DFT results

compound, case, method, remark, "free energy ΔG of the fourth reaction intermediate referenced to infinitely separated reactants (adduct, 25 °C) [kJ/mol]", free energy of TS5 (Si-N bond breaking) at 25 °C with respect to the separated reactants [kJ/mol], Gibbs free energy change from the separated reactants to the product complex at 25 °C [kJ/mol]
the aqueous cleavage of the Si-N bond of Si(NH2)2F-NHSiH3 (a cluster model of silicon nitride) by water, "2 further explicit waters, in pure water, associative path", ωB97M-V/SMD//B3LYP-D4, this method missed its lab check, 11.3, 30.6, -64.8